Computed values

Crystal	Space group	Theory	aa component of the lattice thermal conductivity tensor at 300 K (phonon Boltzmann equation, DFT-HSE06) [W/(m K)]	BTE-calculated LTC along the b axis at 300 K using HSE06 [W/(m K)]	Component of the lattice thermal conductivity tensor along c at 300 K (DFT-HSE06, BTE) [W/(m K)]	Λ_50 at 300 K (phonon BTE, HSE06) [nm]	Isotropic average of κ_l at 300 K in the absence of isotopic disorder (HSE06 Boltzmann transport calculation) [W/(m K)]	τ_4ph⁻¹/τ_tot⁻¹ for heat-carrying phonons at T = 300 K (HSE06, Boltzmann equation) [%]
barium gold tin telluride BaAu₂SnTe₄	I222	HSE06 hybrid DFT	0.53	0.21	0.38	8.3	0.37	19.3